Calculated properties

DFT (r2SCAN) run on MgO, complex formed by magnesium-site aluminum and oxygen-site nitrogen, charge-state-specific ground-state geometry (remark: the pair may not be bound; not checked against measurements) finished: relaxation volume (charge +2, Fermi level at the valence band top) = 2.6 Å³, relaxation volume (charge +2, Fermi level at the conduction band bottom) = 22.2 Å³
DFT (r2SCAN) run on tetragonal TiAl (P4/mmm), chlorine interstitial defect, most favorable site, Cl coordination: 1 Al + 4 Ti, host Al off-lattice (remark: run without spin, though r2SCAN would give the crystal moments; rough, from a coarse k-mesh) finished: relaxation volume = 22.5 Å³
DFT (r2SCAN) run on cubic diamond (C), complex formed by beryllium on a lattice site and germanium on a lattice site, charge-state-specific ground-state geometry finished: relaxation volume (charge 0) = 11.3 Å³, slope of the formation energy with tensile biaxial strain in the (001) plane (charge 0) = -567 meV/%, slope of the formation energy with tensile strain under uniaxial stress along [110] (charge 0, minimum over orientations) = -400 meV/%, slope of the formation energy with tensile strain under uniaxial stress along [110] (charge 0, maximum over orientations) = -160 meV/%
DD-r²SCAN run on m-HfO2, complex formed by oxygen-site nitrogen and hafnium-site niobium, charge-state-specific ground-state geometry (remark: not checked against measurements) finished: relaxation volume (charge 0) = -2.0 Å³, slope of the formation energy with tensile biaxial strain in the (001) plane (charge 0) = 63 meV/%, slope of the formation energy with tensile strain under uniaxial stress along [100] (charge 0) = 15 meV/%
hybrid DFT (HSE06) run on alpha-Al2O3, complex formed by oxygen-site chlorine and aluminum-site gallium, charge-state-specific ground-state geometry (remark: not checked against measurements) finished: relaxation volume (charge -1, Fermi level at the valence band top) = 24.8 Å³, relaxation volume (charge -1, Fermi level at the conduction band bottom) = 16.6 Å³, slope of the formation energy with tensile biaxial strain in the (001) plane (charge -1, Fermi level at the valence band top) = -808 meV/%, slope of the formation energy with tensile strain under uniaxial stress along [100] (charge -1, Fermi level at the valence band top, minimum over orientations) = -316 meV/%, slope of the formation energy with tensile strain under uniaxial stress along [100] (charge -1, Fermi level at the valence band top, maximum over orientations) = -249 meV/%
hybrid DFT (HSE06) run on GaAs, complex formed by arsenic-site sulfur and a hydrogen interstitial defect, charge-state-specific ground-state geometry (remark: the pair may not be bound) finished: relaxation volume (charge +2, Fermi level at the valence band top) = 12.5 Å³, relaxation volume (charge +2, Fermi level at the conduction band bottom) = 50.3 Å³, slope of the formation energy with tensile biaxial strain in the (001) plane (charge +2, Fermi level at the valence band top, minimum over orientations) = -69 meV/%, slope of the formation energy with tensile biaxial strain in the (001) plane (charge +2, Fermi level at the valence band top, maximum over orientations) = -62 meV/%, slope of the formation energy with tensile strain under uniaxial stress along [110] (charge +2, Fermi level at the valence band top, minimum over orientations) = -47 meV/%, slope of the formation energy with tensile strain under uniaxial stress along [110] (charge +2, Fermi level at the valence band top, maximum over orientations) = -15 meV/%
DD-r²SCAN run on ZnO, zinc-site vanadium, charge-state-specific ground-state geometry (remark: not checked against measurements) finished: relaxation volume (charge +2, Fermi level at the valence band top) = 6.2 Å³, relaxation volume (charge +2, Fermi level at the conduction band bottom) = 11.1 Å³, slope of the formation energy with tensile biaxial strain in the (001) plane (charge +2, Fermi level at the valence band top) = -101 meV/%, slope of the formation energy with tensile strain under uniaxial stress along [100] (charge +2, Fermi level at the valence band top, minimum over orientations) = -31 meV/%, slope of the formation energy with tensile strain under uniaxial stress along [100] (charge +2, Fermi level at the valence band top, maximum over orientations) = -21 meV/%
hybrid DFT (HSE06) run on monoclinic ZrO2, complex formed by zirconium-site niobium and zirconium-site scandium, charge-state-specific ground-state geometry (remark: not checked against measurements) finished: relaxation volume (charge -1, Fermi level at the valence band top) = -2.2 Å³, relaxation volume (charge -1, Fermi level at the conduction band bottom) = -1.7 Å³
DFT (r2SCAN) run on orthorhombic TiSi (Pnma), Ar bound to the Ti vacancy, 7 Si and 4 Ti around the argon atom (remark: rough, from a coarse k-mesh) finished: relaxation volume = 15.3 Å³
hybrid DFT (HSE06) run on Si, complex formed by gold on a lattice site and an iron interstitial defect, charge-state-specific ground-state geometry (remark: the spin is unsure) finished: relaxation volume (charge +1, Fermi level at the valence band top) = 8.6 Å³, relaxation volume (charge +1, Fermi level at the conduction band bottom) = 5.8 Å³, slope of the formation energy with tensile biaxial strain in the (001) plane (charge +1, Fermi level at the valence band top, minimum over orientations) = -89 meV/%, slope of the formation energy with tensile biaxial strain in the (001) plane (charge +1, Fermi level at the valence band top, maximum over orientations) = -21 meV/%, slope of the formation energy with tensile strain under uniaxial stress along [110] (charge +1, Fermi level at the valence band top, minimum over orientations) = -80 meV/%, slope of the formation energy with tensile strain under uniaxial stress along [110] (charge +1, Fermi level at the valence band top, maximum over orientations) = 34 meV/%
hybrid DFT (HSE06) run on hexagonal La2O3, complex formed by lanthanum-site germanium and a native oxygen interstitial, charge-state-specific ground-state geometry (remark: not checked against measurements) finished: relaxation volume (charge +2, Fermi level at the valence band top) = 11.9 Å³, relaxation volume (charge +2, Fermi level at the conduction band bottom) = 13.6 Å³
hybrid DFT (HSE06) run on alpha-CaF2, complex formed by calcium-site lanthanum and a native fluorine interstitial, charge-state-specific ground-state geometry (remark: not checked against measurements) finished: relaxation volume (charge 0) = 14.2 Å³, slope of the formation energy with tensile biaxial strain in the (001) plane (charge 0, minimum over orientations) = -120 meV/%, slope of the formation energy with tensile biaxial strain in the (001) plane (charge 0, maximum over orientations) = -104 meV/%, slope of the formation energy with tensile strain under uniaxial stress along [110] (charge 0, minimum over orientations) = -31 meV/%, slope of the formation energy with tensile strain under uniaxial stress along [110] (charge 0, maximum over orientations) = -27 meV/%
DFT (r2SCAN) run on AlN, complex formed by aluminum-site magnesium and nitrogen-site sulfur, charge-state-specific ground-state geometry (remark: not checked against measurements) finished: relaxation volume (charge 0) = 16.2 Å³, slope of the formation energy with tensile biaxial strain in the (001) plane (charge 0) = -367 meV/%, slope of the formation energy with tensile strain under uniaxial stress along [100] (charge 0) = -131 meV/%
DFT (PBEsol) run on zinc-blende AlAs (F-43m), interstitial Ru, in the lowest form on its migration path (remark: not checked against measurements) finished: relaxation volume (charge 0) = 3.9 Å³
DFT (r2SCAN) run on ordered Hf0.5Zr0.5O2 (Pc), complex formed by hafnium-site gallium and hafnium-site tantalum, ordered alloy, lowest-energy configuration for each charge state (remark: not checked against measurements) finished: relaxation volume (charge 0) = -4.0 Å³, slope of the formation energy with tensile biaxial strain in the (001) plane (charge 0) = 54 meV/%, slope of the formation energy with tensile strain under uniaxial stress along [100] (charge 0) = -17 meV/%
hybrid DFT (HSE06) run on CuAu-type In0.5Ga0.5As, gallium-site beryllium, ordered alloy, lowest-energy configuration for each charge state (remark: not checked against measurements) finished: relaxation volume (charge -1, Fermi level at the valence band top) = -14.5 Å³, relaxation volume (charge -1, Fermi level at the conduction band bottom) = -31.2 Å³, slope of the formation energy with tensile biaxial strain in the (001) plane (charge -1, Fermi level at the valence band top) = 96 meV/%, slope of the formation energy with tensile strain under uniaxial stress along [100] of the tetragonal cell (charge -1, Fermi level at the valence band top) = 47 meV/%
DD-r²SCAN run on Ge, platinum on a lattice site, charge-state-specific ground-state geometry finished: relaxation volume (charge +1, Fermi level at the valence band top) = -0.4 Å³, relaxation volume (charge +1, Fermi level at the conduction band bottom) = 7.4 Å³, slope of the formation energy with tensile biaxial strain in the (001) plane (charge +1, Fermi level at the valence band top, minimum over orientations) = -33 meV/%, slope of the formation energy with tensile biaxial strain in the (001) plane (charge +1, Fermi level at the valence band top, maximum over orientations) = 20 meV/%, slope of the formation energy with tensile strain under uniaxial stress along [110] (charge +1, Fermi level at the valence band top, minimum over orientations) = -58 meV/%, slope of the formation energy with tensile strain under uniaxial stress along [110] (charge +1, Fermi level at the valence band top, maximum over orientations) = 25 meV/%
hybrid DFT (HSE06) run on cubic BAs (F-43m), Ge on B's site, in its lowest form at each charge (remark: not checked against measurements) finished: relaxation volume (charge +1, Fermi level at the valence band top) = 16.2 Å³, relaxation volume (charge +1, Fermi level at the conduction band bottom) = 15.2 Å³, slope of the formation energy with tensile biaxial strain in the (001) plane (charge +1, Fermi level at the valence band top) = -224 meV/%, slope of the formation energy with tensile strain under uniaxial stress along [110] (charge +1, Fermi level at the valence band top) = -110 meV/%
DFT (r2SCAN) run on cubic WN (Pm-3m), interstitial chlorine diffusion, at the rate-limiting saddle point for three-dimensional migration, Cl adjacent to 3 N and 2 W, while at equilibrium Cl replaces one N and pushes it off its site (remark: rough, from a coarse k-mesh) finished: relaxation volume = 9.5 Å³
DFT (r2SCAN) run on 4H-SiC, complex formed by carbon-site chlorine and carbon-site nitrogen, charge-state-specific ground-state geometry (remark: not checked against measurements) finished: relaxation volume (charge +1, Fermi level at the valence band top) = 12.6 Å³, relaxation volume (charge +1, Fermi level at the conduction band bottom) = 13.0 Å³, slope of the formation energy with tensile biaxial strain in the (001) plane (charge +1, Fermi level at the valence band top) = -376 meV/%, slope of the formation energy with tensile strain under uniaxial stress along [100] (charge +1, Fermi level at the valence band top, minimum over orientations) = -273 meV/%, slope of the formation energy with tensile strain under uniaxial stress along [100] (charge +1, Fermi level at the valence band top, maximum over orientations) = -77 meV/%
HSEsol run on α-quartz SiO2, complex formed by an oxygen vacancy and a silicon vacancy, charge-state-specific ground-state geometry (remark: depends on the cell's size; not checked against measurements) finished: relaxation volume (charge -1, Fermi level at the valence band top) = -20.3 Å³, relaxation volume (charge -1, Fermi level at the conduction band bottom) = -37.0 Å³
DD-r²SCAN run on beta-Si3N4, complex formed by nitrogen-site carbon and silicon-site germanium, charge-state-specific ground-state geometry (remark: not checked against measurements) finished: relaxation volume (charge -1, Fermi level at the valence band top) = 7.5 Å³, relaxation volume (charge -1, Fermi level at the conduction band bottom) = 5.3 Å³, slope of the formation energy with tensile biaxial strain in the (001) plane (charge -1, Fermi level at the valence band top) = -166 meV/%, slope of the formation energy with tensile strain under uniaxial stress along [100] (charge -1, Fermi level at the valence band top, minimum over orientations) = -82 meV/%, slope of the formation energy with tensile strain under uniaxial stress along [100] (charge -1, Fermi level at the valence band top, maximum over orientations) = 21 meV/%
DD-r²SCAN run on monoclinic Ga2O3, complex formed by gallium-site lithium and gallium-site tin, charge-state-specific ground-state geometry (remark: not checked against measurements) finished: relaxation volume (charge +1, Fermi level at the valence band top) = 8.7 Å³, relaxation volume (charge +1, Fermi level at the conduction band bottom) = 15.9 Å³
DFT (r2SCAN) run on IrAl (Pm-3m), interstitial I, most stable site, I next to 2 Al and 4 Ir, host Al displaced off the lattice sites (remark: the real crystal is probably full of vacancies, unlike this ideal one; rough, from a coarse k-mesh) finished: relaxation volume = 43.2 Å³